Simulation summary

crystal & space group & case & method & remark & result \\
\hline
BaSr$_{3}$Ca$_{8}$ & Cm, No. 8 & - & DFT-r2SCAN & - & electronic DOS g(E$_{F}$) 0.44 per eV per atom; γ$_{bare}$ 12.6 mJ/(mol K²) \\
MnSnGeO5 & C2/c & - & r²SCAN+SOC & - & MAE density 0.031 MJ/m³; E$_{MAE}$ 0.019 meV per magnetic atom \\
In$_{6}$WO$_{12}$ & R-3, No. 148 & europium-on-indium substitution & r²SCAN with HSE06 band edges & - & (0/-) acceptor level below the conduction band 0.11 eV \\
Ba$_{2}$Ag$_{3}$AuSb$_{4}$ & P-4m2, No. 115 & 197Au Mössbauer resonance & r²SCAN+rVV10 & - & nuclear quadrupole splitting of Au -0.27 mm/s; V$_{zz}$(Au) -2.58 ×10²¹ V/m²; asymmetry parameter of the electric field gradient at Au 0.00 \\
barium antimonate & P-31m, No. 162 & molybdenum-on-antimony substitution, under the most favorable growth conditions for the defect & r²SCAN with HSE06 band edges & - & E$_{form}$ (E$_{F}$ at midgap) 0.39 eV \\
P-1 HfZrO4(001) [baddeleyite (001)] on I-43d Bi4Ge3O12(100) & - & - & r²SCAN+rVV10 with HSE06 band edges & this method missed its lab check & barrier height for electrons going from Bi$_{4}$Ge$_{3}$O$_{12}$ to HfZrO$_{4}$ 0.29 eV \\
I-42d ZnGeAs2(100) on P-4m2 Si3Ge(110) [diamond structure (100)], fit 3 & - & - & r²SCAN+rVV10 & not checked against measurements & barrier height for holes going from ZnGeAs$_{2}$ to Si$_{3}$Ge 0.30 eV; barrier height for electrons going from Si$_{3}$Ge to ZnGeAs$_{2}$ 0.44 eV \\
Cd4TeSe3 & P-43m & Cd vacancy, in the growth that favours it most & r²SCAN+rVV10 with HSE06 band edges & further charges may be stable & defect formation energy of the +4 charge state for E$_{F}$ at the valence band edge 2.37 eV; defect formation energy of the +3 charge state for E$_{F}$ at the valence band edge 1.84 eV; defect formation energy of the +2 charge state for E$_{F}$ at the valence band edge 1.64 eV; defect formation energy of the 0 charge state for E$_{F}$ at the valence band edge 2.22 eV; defect formation energy of the -1 charge state for E$_{F}$ at the valence band edge 2.63 eV; defect formation energy of the -2 charge state for E$_{F}$ at the valence band edge 3.35 eV \\
FeZnGe$_{4}$ & I4/mcm, No. 140 & - & r²SCAN+SOC & - & MAE density 0.17 MJ/m³; E$_{MAE}$ 0.098 meV per magnetic atom \\
YCoIrSi2 & I-4m2 & - & DFT-r2SCAN & - & V$_{zz}$(Ir) -3.36 ×10²¹ V/m²; asymmetry parameter of the electric field gradient at Ir 0.00; absolute value of the nuclear quadrupole coupling constant of iridium 66.4 MHz; highest Ir NQR frequency 33.2 MHz; asymmetry parameter of the electric field gradient at Si 0.89 \\
Sc5Mg2Ir2In & P4/mbm & - & DFT-r2SCAN & - & V$_{zz}$(Ir) 20.5 ×10²¹ V/m²; asymmetry parameter of the electric field gradient at Ir 0.67 \\
amorphous Al0.7Ga0.3O1.5 on 4H-SiC & - & - & r²SCAN with hybrid band edges & a learned potential made the glass; this method failed a lab check: barrier for electrons & electron tunneling barrier 0.108 eV \\
Ba2Fe3O8 & P-1 & - & r²SCAN+U & - & theoretical E$_{g}$ (direct) 1.37 eV \\
CrMoO$_{3}$ & R-3, No. 148 & - & DFT-r2SCAN & - & spin-wave velocity v$_{sw}$ (maximum) 28 km/s; spin-wave velocity along the slowest direction 15 km/s \\
Zr$_{2}$MnIr$_{3}$ & R-3m, No. 166 & - & DFT-r2SCAN & - & V$_{zz}$(Ir) -20.8 ×10²¹ V/m²; asymmetry parameter of the electric field gradient at Ir 0.32; absolute value of the nuclear quadrupole coupling constant of iridium 410 MHz; highest Ir NQR frequency 209 MHz \\
Ca4AgZn2 & I4/mmm & - & DFT-r2SCAN & - & V$_{zz}$(Ca) 2.40 ×10²¹ V/m²; asymmetry parameter of the electric field gradient at Ca 0.08; V$_{zz}$(Ag) 7.07 ×10²¹ V/m² \\
NiRh$_{6}$Ir & P4/mmm, No. 123 & - & DFT-r2SCAN & - & absolute value of the nuclear quadrupole coupling constant of iridium 26.8 MHz; highest Ir NQR frequency 13.4 MHz \\
HgCd$_{2}$O$_{3}$ & R-3m, No. 166 & cadmium self-interstitial, atomic chemical potentials pinned by the products of host decomposition & r²SCAN with HSE06 band edges & further charges may be stable & defect formation energy of the +2 charge state for E$_{F}$ at the valence band edge 1.00 eV; defect formation energy of the +1 charge state for E$_{F}$ at the valence band edge 2.24 eV \\
CrVMoO$_{7}$ & P-1, No. 2 & 600 K & r²SCAN+U & - & median phonon mean free path for heat conduction 2.7 nm; median lifetime of the phonons responsible for heat conduction 1.3 ps \\
Ba$_{2}$Nb$_{5}$O$_{9}$ (001) [P4/mmm] grown on Cu$_{3}$NbSe$_{4}$ (100) [P-43m] & - & - & r²SCAN+rVV10 & this method failed a lab check: work of separation & W$_{sep}$ 0.97 J m-2 \\
CsEu2F7 & C2/m & - & DFT-r2SCAN & - & mean atomic volume 18.6 Å³ per atom \\
scacchite (manganese(II) chloride) & R-3m, No. 166 & - & r²SCAN+SOC & - & orbital magnetic moment of manganese with spins along c 0.005 μ_B; m$_{L}$(Mn) with spins along the a direction 0.004 μ_B \\
orthorhombic distrontium silicide & - & - & r²SCAN+SOC & The undoped crystal's own electrons and holes change the coefficient by 10 μV/K or more up to 10¹⁸ per cm³ at 600 K and up to 10¹⁹ at 900 K, and the second set's often at heavier doping and lower temperature too. Those values, of which some even have their sign reversed, hang on the gap, and on giving electrons and holes the same relaxation time. r2SCAN usually makes a gap too narrow & Seebeck coefficient α at 300 K without doping -374 uV/K \\
Ce$_{5}$Ta$_{2}$O$_{12}$ & C2/m, No. 12 & - & r²SCAN+U shifted to the HSE06 gap & - & linear absorption coefficient (direct transitions, 589 nm) 8.4 per μm \\
ordered Zr$_{0.5}$Ti$_{0.5}$Ir & P4/mmm, No. 123 & - & DFT-r2SCAN & - & V$_{zz}$(Ir) -8.80 ×10²¹ V/m²; asymmetry parameter of the electric field gradient at Ir 0.00; absolute value of the nuclear quadrupole coupling constant of iridium 174 MHz; highest Ir NQR frequency 86.8 MHz \\
zinc metasilicate & Ibam, No. 72 & hole carriers & HSE06+SOC & The holes are so heavy that they may hop rather than move in bands, which the calculation assumes & absolute Seebeck coefficient S(T = 300 K) at doping level N = 1e+18 cm⁻³ 816 uV/K; absolute Seebeck coefficient S(T = 300 K) at doping level N = 1e+19 cm⁻³ 618 uV/K; absolute Seebeck coefficient S(T = 300 K) at doping level N = 1e+20 cm⁻³ 419 uV/K; absolute Seebeck coefficient S(T = 300 K) at doping level N = 1e+21 cm⁻³ 223 uV/K \\
ZnAl$_{4}$As$_{4}$Se & R3m, No. 160 & - & DFT-r2SCAN & - & polaron mass for holes 0.93 m₀ \\
PtGeS3 & C2/m & - & r²SCAN+SOC & - & σ/τ (undoped, 600 K) 1.4e-05 ×10¹⁸ per Ω m s \\
Sr3CdIrO6 & R-3c & 193Ir Mössbauer spectrum & DFT-r2SCAN & - & nuclear quadrupole splitting of Ir -4.23 mm/s; V$_{zz}$(Ir) -27.3 ×10²¹ V/m²; asymmetry parameter of the electric field gradient at Ir 0.16 \\
MgPd8Au2 & C2/m & 197Au Mössbauer spectrum & DFT-r2SCAN & - & nuclear quadrupole splitting of Au -0.09 mm/s; V$_{zz}$(Au) -0.81 ×10²¹ V/m²; asymmetry parameter of the electric field gradient at Au 0.73 \\
Ba3Mg2Ga4 & C2/m & - & DFT-r2SCAN & - & E$_{hull}$ 74 meV per atom; cohesive energy per atom 2.69 eV/atom; electronic DOS g(E$_{F}$) 0.48 per eV per atom; γ$_{bare}$ 10.17 mJ/(mol K²); crystal density 4.53 g/cm3 \\
CaLa$_{4}$Y$_{2}$ & R-3m, No. 166 & - & DFT-r2SCAN & - & V$_{zz}$(Ca) -0.60 ×10²¹ V/m²; asymmetry parameter of the electric field gradient at Ca 0.00; absolute value of the nuclear quadrupole coupling constant of calcium 0.596 MHz; highest Ca NQR frequency 0.128 MHz; V$_{zz}$(Y) 3.83 ×10²¹ V/m²; asymmetry parameter of the electric field gradient at Y 0.00 \\